Computed values

EI fragmentation TiCl(NH2) + e⁻ → [NH2]⁺ + TiCl + 2e⁻ (gas phase)
functional: CCSD(T)//ωB97X-D3(BJ)
remark: not checked against measurements
thermodynamic energy threshold E_thr at 0 K: 15.32 eV

appearance of H⁺ from gaseous SiH3(NC4H8) under electron impact (co-products: SiH2(NC4H8) + 2 e⁻), ligand: pyrrolidino
functional: B2GP-PLYP-D3(BJ)//ωB97X-D3(BJ)
remark: not checked against measurements
thermodynamic energy threshold E_thr at 0 K: 17.26 eV

gas-phase dissociative ionization e⁻ + RuCp(SiH3)(CO) → RuCp(SiH3)⁺ (rearranged) + CO + 2 e⁻
functional: r²SCAN-D4//ωB97X-D3(BJ)
remark: not checked against measurements
thermodynamic energy threshold E_thr at 0 K: 9.50 eV

gas-phase negative ion formation via e⁻ + ZrCl(NH2)3 → Zr(NH2)3⁻ + Cl
functional: ωB97M-V//ωB97X-D3(BJ)
remark: not checked against measurements
thermodynamic energy threshold E_thr at 0 K: 5.17 eV

the gas-phase ion-pair formation e⁻ + Ir(CO)(PH3) → Ir(PH3)⁻ + CO⁺ + e⁻
functional: ωB97M-V//ωB97X-D3(BJ)
remark: not checked against measurements; unsure, as CCSD(T) disagrees; a ground state's spin is unsure
thermodynamic energy threshold E_thr at 0 K: 16.00 eV

gas-phase dissociative electron attachment e⁻ + PH2(OtBu) → PH2 + OtBu⁻
functional: CCSD(T)//ωB97X-D3(BJ)
remark: not checked against measurements
thermodynamic energy threshold E_thr at 0 K: 1.50 eV

EI fragmentation AlF3(CO) + e⁻ → [CO]⁺ + AlF3 + 2e⁻ (gas phase)
functional: B2GP-PLYP-D3(BJ)//ωB97X-D3(BJ)
remark: not checked against measurements
thermodynamic energy threshold E_thr at 0 K: 14.63 eV

gas-phase dissociative ionization e⁻ + Si(OEt)4 → Si(OEt)3 + OEt⁺ (rearranged) + 2 e⁻
functional: r²SCAN-D4//ωB97X-D3(BJ)
remark: not checked against measurements
thermodynamic energy threshold E_thr at 0 K: 11.38 eV

gas-phase dissociative ionization e⁻ + Ni(acac) → Ni⁺ + acac + 2 e⁻, acac: acetylacetonato
functional: B2GP-PLYP-D3(BJ)//ωB97X-D3(BJ)
remark: not checked against measurements
thermodynamic energy threshold E_thr at 0 K: 11.82 eV

dissociative electron ionisation of an isolated AsF4 molecule into AsF3⁺, atomic fluorine and 2 outgoing electrons
functional: CCSD(T)//ωB97X-D3(BJ)
remark: not checked against measurements
thermodynamic energy threshold E_thr at 0 K: 13.73 eV

dissociative electron ionisation of an isolated TaF3(NH2) molecule into TaF2(NH2)⁺, atomic fluorine and 2 outgoing electrons
functional: ωB97M-V//ωB97X-D3(BJ)
remark: not checked against measurements
thermodynamic energy threshold E_thr at 0 K: 12.93 eV

gas-phase dissociative electron attachment e⁻ + HfCp2F → HfCpF⁻ + Cp
functional: PBE0-D3(BJ)//ωB97X-D3(BJ)
remark: not checked against measurements
thermodynamic energy threshold E_thr at 0 K: 3.92 eV